## amorphous indium gallium zinc oxide with an atomic ratio of In:Ga:Zn = 3:2:1, Ga atom (bonded to 4 O; 3.31 Å from the defect) at an O vacancy (charge 0; the missing O was bonded to 2 In and 1 Ga; nearest metals In at 1.8 Å, In at 2.3 Å, Ga at 2.6 Å, Ga at 3.0 Å and Ga at 3.3 Å)
HSE06 on r2SCAN geometries results
remark: such values missed their lab check; a learned potential made the glass; it may ionize in a larger cell
⁷¹Ga QCC (C_Q): 24.9 MHz

## single Mo adatom atop a coherently strained Ag monolayer on Mo(110)
r2SCAN+rVV10 results
remark: this method missed its lab check on metal adatoms; the clean slab's structure differs between functionals; the added element's arrangement is assumed
adatom binding energy relative to the free atom (negative = bound): -2.173 eV